Computed values

We ran ωB97M-V//ωB97X-D3(BJ) on gaseous SnCl2(OCH2CF3) (name: dichloro(2,2,2-trifluoroethoxo)tin) (remark: not checked against measurements) and found that its first adiabatic ionization energy (cation relaxes to a rearranged structure) is 8.17 eV.

When gaseous Zr(OH)2 (name: dihydroxozirconium) is calculated with r2SCAN-D4//ωB97X-D3(BJ) (remark: not checked against measurements; a ground state's spin is unsure), the IE_ad is 6.11 eV, the electron affinity (vertical) is 0.36 eV and the adiabatic electron affinity is 0.41 eV.

When gaseous TiBr4 (name: titanium tetrabromide) is calculated with ωB97M-V//ωB97X-D3(BJ) (remark: not checked against measurements), the IE_ad is 10.32 eV.

When gaseous ZnMe(iPr) (name: isopropyl(methyl)zinc) is calculated with r2SCAN-D4//ωB97X-D3(BJ) (remark: not checked against measurements), the IE_ad is 7.78 eV.